DFT results

[optB86b-vdW] Y3MgN [#221] (remark: doubtful: the average over energy may be far from the value at the Fermi level itself, and can even change the other way): DOS within ~0.2 eV of E_F = 1.046 states/eV per atom
[optB88-vdW] CaF2-type NiSi2, +4.5% shear deformation between [110] and [001]: DOS within ~0.2 eV of E_F = 0.313 states/eV per atom, Fermi velocity averaged over the Fermi surface = 6.759 10⁵ m/s, E_strained − E_unstrained = 4.823 meV atom⁻¹, tangential stress = 2.782 GPa
[r2SCAN] Zr2P2O [#12]: DOS within ~0.2 eV of E_F = 0.147 states/eV per atom
[HSE06] GaTaHfC [#164], (11-20)-plane biaxial strain: -0.5%: DOS within ~0.2 eV of E_F = 0.239 states/eV per atom, E_strained − E_unstrained = 0.892 meV atom⁻¹, direction-averaged in-plane stress σ_ip (positive for tension) = -1.937 GPa